{"formula": "Ba3Si4P6", "sg": "P21/m, No. 11", "xc": "HSE06 + spin-orbit coupling", "undoped Seebeck coefficient at 600 K in the density-of-states scattering model [μV K⁻¹]": -128, "undoped Seebeck coefficient at 900 K in the density-of-states scattering model [μV K⁻¹]": -238}
{"formula": "In7Te10", "sg": "R32, No. 155", "xc": "r2SCAN + spin-orbit coupling", "remark": "The undoped crystal's own electrons and holes change the coefficient by 10 μV/K or more up to 10¹⁸ per cm³ at 900 K, and the second set's often at heavier doping and lower temperature too. Those values hang on the gap, and on giving electrons and holes the same relaxation time. r2SCAN usually makes a gap too narrow. In the DFT code and without spin-orbit coupling, HSE06 gives these bands a gap of 1.72 eV", "undoped Seebeck coefficient at 600 K in the density-of-states scattering model [μV K⁻¹]": -358}
{"formula": "Zr2Ni2AlSb", "sg": "I-42d, No. 122", "xc": "HSE06 + spin-orbit coupling", "undoped Seebeck coefficient at 600 K in the density-of-states scattering model [μV K⁻¹]": -598, "undoped Seebeck coefficient at 900 K in the density-of-states scattering model [μV K⁻¹]": -431}
{"formula": "Ag2CuVTe4", "sg": "P-42m, No. 111", "xc": "r2SCAN + spin-orbit coupling", "remark": "The undoped crystal's own electrons and holes change the coefficient by 10 μV/K or more up to 10¹⁸ per cm³ at 600 K and up to 10¹⁹ at 900 K, and the second set's often at heavier doping and lower temperature too. Those values hang on the gap, and on giving electrons and holes the same relaxation time. r2SCAN usually makes a gap too narrow", "undoped Seebeck coefficient at room temperature in the density-of-states scattering model [μV K⁻¹]": 939, "undoped Seebeck coefficient at 600 K in the density-of-states scattering model [μV K⁻¹]": 471, "undoped Seebeck coefficient at 900 K in the density-of-states scattering model [μV K⁻¹]": 320}
{"formula": "zirconium nitride iodide (ZrNI)", "sg": "R-3m, No. 166", "xc": "HSE06 + spin-orbit coupling", "undoped Seebeck coefficient at 600 K in the density-of-states scattering model [μV K⁻¹]": 645, "undoped Seebeck coefficient at 900 K in the density-of-states scattering model [μV K⁻¹]": 366}
{"formula": "wurtzite-stannite Cu2HgSiSe4", "xc": "r2SCAN + spin-orbit coupling", "remark": "The undoped crystal's own electrons and holes change the coefficient by 10 μV/K or more up to 10¹⁹ per cm³ at 600 K and up to 10²⁰ at 900 K, and the second set's often at heavier doping and lower temperature too. Those values, of which some even have their sign reversed, hang on the gap, and on giving electrons and holes the same relaxation time. r2SCAN usually makes a gap too narrow. HSE06 gives these bands a gap of 1.01 eV", "undoped Seebeck coefficient at room temperature in the density-of-states scattering model [μV K⁻¹]": -458, "undoped Seebeck coefficient at 600 K in the density-of-states scattering model [μV K⁻¹]": -215, "undoped Seebeck coefficient at 900 K in the density-of-states scattering model [μV K⁻¹]": -139}
{"formula": "Hf2ZrN4", "sg": "Cmcm, No. 63", "xc": "r2SCAN + spin-orbit coupling", "remark": "The undoped crystal's own electrons and holes change the coefficient by 10 μV/K or more up to 10¹⁸ per cm³ at 300 K, up to 10¹⁹ at 600 K and up to 10²⁰ at 900 K, and the second set's often at heavier doping and lower temperature too. Those values, of which some even have their sign reversed, hang on the gap, and on giving electrons and holes the same relaxation time. r2SCAN usually makes a gap too narrow. HSE06 gives these bands a gap of 0.72 eV", "undoped Seebeck coefficient at room temperature in the density-of-states scattering model [μV K⁻¹]": -370, "undoped Seebeck coefficient at 600 K in the density-of-states scattering model [μV K⁻¹]": -207, "undoped Seebeck coefficient at 900 K in the density-of-states scattering model [μV K⁻¹]": -157}
{"formula": "Ba2Ca2P2O", "sg": "I4/mmm, No. 139", "xc": "HSE06 + spin-orbit coupling", "undoped Seebeck coefficient at 600 K in the density-of-states scattering model [μV K⁻¹]": -481, "undoped Seebeck coefficient at 900 K in the density-of-states scattering model [μV K⁻¹]": -416}